Calculated properties

Task: estimate the PBE result for a (100)-oriented surface of ε-Cu3Sb (Pmmn, #59) (t_film = 6.4 Å).
Answer: N(E) within ~0.2 eV of E_F 0.265 states/eV per atom